Simulation summary

[PBE] cubic Ni₅Co₄Se₈ [F4̄3m]: shear modulus = 31 GPa, Young modulus = 84 GPa
[r2SCAN+rVV10] BaCdO2 [P3121]: shear modulus = 14.8 GPa, Young modulus = 41.7 GPa
[r²SCAN] rhombohedral SrZrN₂ [R3̄m]: shear modulus = 117 GPa, Young modulus = 282 GPa
[r2SCAN+rVV10] rhombohedral PbC₆Cl₂ [R3̄m]: shear modulus = 42 GPa, Young modulus = 104 GPa
[r²SCAN] tetragonal TiHg [P4/mmm]: shear modulus = 53 GPa, Young modulus = 139 GPa
[r²SCAN] osarsite (OsAsS) [P2₁/c]: shear modulus = 128.7 GPa, Young modulus = 313 GPa
[r²SCAN] YPtHg [Pnma]: shear modulus = 30 GPa, Young modulus = 83 GPa
[r2SCAN+rVV10] Ba2AuN [Fd-3m]: shear modulus = 20 GPa, Young modulus = 53 GPa
[r²SCAN] trigonal BaTiTeO₆ [P312]: shear modulus = 41 GPa, Young modulus = 108 GPa
[r²SCAN] hexagonal Y₃CuAl₃Ge₂ [P6̄2m]: shear modulus = 55.6 GPa, Young modulus = 138 GPa
[PBE] tetragonal ErCo₂B₂ [I4/mmm]: shear modulus = 112.9 GPa, Young modulus = 269 GPa
[r2SCAN+rVV10] kesterite Cu2ZnSnSe4 [I-4]: shear modulus = 26 GPa, Young modulus = 70 GPa
[r2SCAN+U] monoclinic Mn₂O₃(OH) [C2/m]: shear modulus = 92 GPa, Young modulus = 226 GPa
[r2SCAN+rVV10] K3Sc3Zr2O10 [Cm]: shear modulus = 40 GPa
[r²SCAN] orthorhombic Na₂PtHgBi₂ [Pmc2₁], no spin: shear modulus = 12 GPa, Young modulus = 33 GPa
[PBE] CaMg3 [Pm-3m], no spin: shear modulus = 16 GPa, Young modulus = 40 GPa
[PBE] rocksalt MgS: shear modulus = 52 GPa, Young modulus = 126 GPa
[r²SCAN] Sc3IrC4 [Immm]: shear modulus = 125 GPa, Young modulus = 310 GPa
[r²SCAN] orthorhombic LaMgAl [Pnma], no spin: shear modulus = 28.9 GPa, Young modulus = 72.3 GPa
[r2SCAN+rVV10] AuW2S4Br [Pmc21]: shear modulus = 22 GPa, Young modulus = 56 GPa
[r2SCAN+rVV10] TlPbF3 [Pnma]: shear modulus = 11 GPa, Young modulus = 29 GPa
[PBE] rhombohedral NaSbF₆ [R3̄]: shear modulus = 6.3 GPa, Young modulus = 14 GPa
[r²SCAN] ErFe4P2 [P42/mnm], no spin: shear modulus = 120 GPa, Young modulus = 305 GPa
[PBE] rhombohedral Sc₂BeB₅ [R3̄m]: shear modulus = 190 GPa, Young modulus = 427 GPa
[r²SCAN] cubic Fe₂VSi [Fm3̄m]: shear modulus = 131 GPa, Young modulus = 326 GPa
[r2SCAN+rVV10] sulvanite-type Cu₃TaSe₄ [P4̄3m]: shear modulus = 26 GPa, Young modulus = 64 GPa
[r²SCAN] hexagonal CdTi(BO₃)₂ [P6₃/m]: shear modulus = 50 GPa, Young modulus = 134 GPa
[r2SCAN+rVV10] hexagonal KSnBi [P6₃mc]: shear modulus = 11 GPa, Young modulus = 29 GPa
[r2SCAN+rVV10] hexagonal AuSbTe [P6₃mc], no spin: shear modulus = 24 GPa, Young modulus = 64 GPa
[PBE] rhombohedral ZrCo₂Be [R3̄m]: shear modulus = 38 GPa, Young modulus = 99 GPa
[r2SCAN+rVV10] hexagonal TlSnSbSe₃ [P6₃]: shear modulus = 10 GPa, Young modulus = 26 GPa
[r²SCAN] rhombohedral Ni₂Ga₃Sb [R3̄m]: shear modulus = 23 GPa, Young modulus = 59 GPa